Calculated properties

SiGe₇ (P4̄m2), at 6 GPa / DFT-r2SCAN / cell volume per atom 21.0 Å³ per atom
C₄H₈N₂O₂Se (P1̄), +3% strain along the [010] axis, no transverse cell relaxation / HSE06+D3 (remark: doubtful: the differences between the cells may be largely numerical noise or rounding) / strain energy per atom -0.076 meV atom⁻¹
VRuGa (P63/mmc), on the lattice of VNiGa / DFT-r2SCAN / DOS within ~0.2 eV of EF 0.569 states/eV per atom / polycrystalline shear modulus in the Voigt-Reuss-Hill approximation 73.90 GPa / Hill-averaged Young's modulus 205.3 GPa / second-order elastic constant C11 534.8 GPa / second-order elastic constant C12 332.0 GPa / second-order elastic constant C13 151.2 GPa
SnTi2S2Se4 (P3m1) / r²SCAN+rVV10 / calculated energy gap 0.00 eV
MnFe₃Ni₁₂ (P4/mmm), +0.5% uniaxial deformation along [110] / DFT-HSE06 / net magnetic moment μ 1.47 μ_B/atom
Mn₂Fe₃Pt₂Ni (Pmm2) / DFT-HSE06 (remark: not the ground state; doubtful: it relaxed to a cell whose proportions differ from the given one's by over 8%) / cell volume per atom 14.1 Å³ per atom
yttrium monoselenide (Fm3̄m), in the YPo lattice / r²SCAN+SOC / calculated energy gap 0.00 eV
Zn2SiS4 (I-42d) / DFT-PBEsol / harmonic mean of the directional hole effective masses 1.487 m₀